Simulation summary

the surface reaction SiCl2F_ads → SiCl2_ads + F_ads on CoSi(100), Co/Si termination was studied in rev-vdW-DF2, where its F–Si distance in the transition state, breaking bond equals 2.45 Å, its magnitude of the imaginary frequency at the transition state in the rigid-slab approximation equals 49 cm⁻¹, its net QTAIM charge on the adsorbate in the transition state equals -0.57 e and its ZPE correction to the forward barrier equals -0.02 eV.